Calculated properties

Compound & Space group & System & Theory & Remark & Substitution energy [eV] \\
\hline
CdAs2 & I4122 & Pd substituting for As, 1 in 16 & r2SCAN+D3(BJ)-ATM & - & 1.57 \\
In$_2$SeS & P3m1 & Te on the Se site ($\mathrm{Te_{Se}}$) (site 2 of 3), 1 of 9 replaced & r2SCAN+D3(BJ) & - & 0.60 \\
MnCo2Al & Fm-3m & Rh substituting for Co, 1 in 16 & r²SCAN & - & -0.78 \\
In3GaAs4 & Amm2 & B substituting for Ga, 1 in 4 & PBEsol & - & 1.90 \\
Al$_2$AsSb & R-3m & Sn on the Sb site ($\mathrm{Sn_{Sb}}$), 1 of 13 replaced & PBEsol & - & 0.17 \\
CeNi2Al3 & P6/mmm & Lu substituting for Ce, 1 in 6 & optB88-vdW & doubtful: it includes the strain energy of another functional's geometry & 0.03 \\
SnHf$_2$Pb$_3$O$_9$ & P3m1 & P on the O site ($\mathrm{P_{O}}$) (site 2 of 3), 1 of 18 replaced & HSE06 & doubtful: it includes the strain energy of another functional's geometry & 5.87 \\
TaNiAgAl & F-43m & Au substituting for Ni, 1 in 8 & PBEsol & - & 0.52 \\
SnPt$_2$Y$_2$ & P4/mbm & Ni on the Pt site ($\mathrm{Ni_{Pt}}$), 1 of 12 replaced & PET-OMat-S (machine-learned potential) & - & 1.35 \\
Fe$_7$B$_3$ & P6$_3$mc & C on the B site ($\mathrm{C_{B}}$), 1 of 12 replaced & HSE06 & doubtful: it includes the strain energy of another functional's geometry & 1.40 \\
ZrPbK$_2$Se$_4$ & P2/m & As on the Se site ($\mathrm{As_{Se}}$) (6-fold site), 1 of 16 replaced & SevenNet-l3i5 (machine-learned potential) & - & 1.48 \\
Ca$_2$Br$_3$Cl & Pm & Bi on the Ca site ($\mathrm{Bi_{Ca}}$) (next to 5 Br and 1 Cl), 1 of 8 replaced & r2SCAN+rVV10 & doubtful: it includes the strain energy of another functional's geometry & 6.10 \\